Calculated properties

* ErZn5 (P6/mmm): PBEsol+SOC mean density of states in a window of roughly ±0.2 eV centred on EF 1.478 states/eV per atom, largest single-site spin moment (m_max) 2.294 Bohr magnetons, maximum absolute local orbital moment 3.230 Bohr magnetons
* Zr2Mn3In (R-3m), at 5 GPa: SCAN mean density of states in a window of roughly ±0.2 eV centred on EF 0.848 states/eV per atom
* La3Pt2CuIn3 (P-62m): HSE06 hybrid DFT mean density of states in a window of roughly ±0.2 eV centred on EF 0.469 states/eV per atom
* La3RuPb (Pm-3m), in the La3RuSn lattice: HSE06 hybrid DFT mean density of states in a window of roughly ±0.2 eV centred on EF 0.389 states/eV per atom
* HfWMn4 (F-43m): WC mean density of states in a window of roughly ±0.2 eV centred on EF 1.627 states/eV per atom
* ZnRhTe (F-43m), -2.4% equibiaxial strain in (110): vdW-DF2 mean density of states in a window of roughly ±0.2 eV centred on EF 0.595 states/eV per atom, average band velocity magnitude at EF 5.011 10⁵ m/s, energy difference ΔE with respect to the unstrained lattice 5.314 meV per atom, half-trace of the in-plane stress tensor (compression negative) -1.645 GPa
* HfNiGa (P-62m), -1.5% equibiaxial strain in (0001): rev-vdW-DF2 mean density of states in a window of roughly ±0.2 eV centred on EF 0.420 states/eV per atom
* Ti4NiRh (P4/mmm), -3% equibiaxial strain in (001): HSE06 hybrid DFT (remark: doubtful: the average over energy may be far from the value at the Fermi level itself, and can even change the other way) mean density of states in a window of roughly ±0.2 eV centred on EF 0.452 states/eV per atom
* MoAu7 (P-6m2): DFT (PBEsol) mean density of states in a window of roughly ±0.2 eV centred on EF 0.642 states/eV per atom, Hill-averaged shear modulus GH 39.32 GPa, Young's modulus (Voigt–Reuss–Hill average) 110.2 GPa, c11 229.6 GPa, c12 172.6 GPa, c13 144.7 GPa
* Mg2HfBiO6 (R3): DFT (PBEsol) (remark: doubtful: the average over energy may be far from the value at the Fermi level itself, and can even change the other way) mean density of states in a window of roughly ±0.2 eV centred on EF 0.483 states/eV per atom
* Ca2Ir3Pb (R-3m): WC mean density of states in a window of roughly ±0.2 eV centred on EF 0.928 states/eV per atom
* Ag3Cu5 (P2/m): MS2 (remark: doubtful: the k-mesh, or the interpolation on it, may be too coarse) mean density of states in a window of roughly ±0.2 eV centred on EF 0.295 states/eV per atom
* Mg2ScAl (I4/mmm), in the Mg2ScZn lattice: DFT (PBEsol) mean density of states in a window of roughly ±0.2 eV centred on EF 0.566 states/eV per atom
* Ti2NbMoSi4 (Pmmm): vdW-DF2 mean density of states in a window of roughly ±0.2 eV centred on EF 0.556 states/eV per atom
* LaPd (Pnma): DFT (PBEsol) mean density of states in a window of roughly ±0.2 eV centred on EF 0.719 states/eV per atom, Hill-averaged shear modulus GH 19.76 GPa, Young's modulus (Voigt–Reuss–Hill average) 54.62 GPa, VRH Poisson's ratio 0.382, vL (polycrystal) 3.524 km/s, isotropic aggregate VS 1.541 km/s
* ScNi2Ga (Cmcm): r2SCAN meta-GGA mean density of states in a window of roughly ±0.2 eV centred on EF 0.539 states/eV per atom
* AuSn4InSb4 (P2), at 4.5 GPa: MGGAC mean density of states in a window of roughly ±0.2 eV centred on EF 0.441 states/eV per atom
* TiCoNi2 (P4/mmm): r²SCAN+SOC mean density of states in a window of roughly ±0.2 eV centred on EF 0.473 states/eV per atom, largest single-site spin moment (m_max) 0.926 Bohr magnetons, maximum absolute local orbital moment 0.035 Bohr magnetons
* ZrTaNb6 (Amm2), [001], [010] shear strain component = +2.4%: HSE06 hybrid DFT mean density of states in a window of roughly ±0.2 eV centred on EF 1.091 states/eV per atom, energy difference ΔE with respect to the unstrained lattice 0.850 meV per atom, shear component of the stress tensor 0.633 GPa
* CrMoO6 (P4/mmm), at 7.5 GPa: WC mean density of states in a window of roughly ±0.2 eV centred on EF 0.459 states/eV per atom
* NbNi3 (Pmmn), -3% uniaxial strain along [100], other dimensions held: SG4 mean density of states in a window of roughly ±0.2 eV centred on EF 0.631 states/eV per atom, energy difference ΔE with respect to the unstrained lattice 15.01 meV per atom, uniaxial stress (tension positive) -13.14 GPa
* moly disilicide (Cmcm), in the TiSi2 lattice: OFR2 mean density of states in a window of roughly ±0.2 eV centred on EF 0.668 states/eV per atom
* Ti2V2CN3 (Cmmm), +1.2% [001] uniaxial strain: TM mean density of states in a window of roughly ±0.2 eV centred on EF 0.503 states/eV per atom
* CrPt6Pb (P4/mmm): DFT-LDA mean density of states in a window of roughly ±0.2 eV centred on EF 1.125 states/eV per atom, spin polarization near the Fermi level 58.72 %, largest single-site spin moment (m_max) 2.471 Bohr magnetons
* Nb2CoAl3 (R-3m): r2SCAN meta-GGA mean density of states in a window of roughly ±0.2 eV centred on EF 0.773 states/eV per atom
* Hf2WAl2Ga (C2/m), [001], [010] shear strain component = +4.5%: HSE06 hybrid DFT mean density of states in a window of roughly ±0.2 eV centred on EF 0.442 states/eV per atom, energy difference ΔE with respect to the unstrained lattice 10.77 meV per atom, shear component of the stress tensor 4.411 GPa
* Ta3PdNi2 (P4/mmm): rVV10 (remark: doubtful) mean density of states in a window of roughly ±0.2 eV centred on EF 0.961 states/eV per atom
* rutile VO2 (P42/mnm), +4.5% shear strain between [001] and [100]: DFT-LDA mean density of states in a window of roughly ±0.2 eV centred on EF 0.539 states/eV per atom, spin polarization near the Fermi level 83.74 %, largest single-site spin moment (m_max) 1.117 Bohr magnetons
* LaPd2 (Fd-3m): TPSS mean density of states in a window of roughly ±0.2 eV centred on EF 0.474 states/eV per atom
* Ni3AuInBi (P-6m2), in the Ni3CuInBi lattice: DFT (PBEsol) mean density of states in a window of roughly ±0.2 eV centred on EF 0.477 states/eV per atom
* TaCu5 (P-62m), +1% [0001] uniaxial strain: TM mean density of states in a window of roughly ±0.2 eV centred on EF 0.424 states/eV per atom
* Fe2Co3Pt (P-3m1), +2.4% uniaxial strain along [0001]: DFT (PBEsol) mean density of states in a window of roughly ±0.2 eV centred on EF 0.817 states/eV per atom, spin polarization near the Fermi level -53.53 %, largest single-site spin moment (m_max) 2.658 Bohr magnetons, energy difference ΔE with respect to the unstrained lattice 7.226 meV per atom, uniaxial stress (tension positive) 8.304 GPa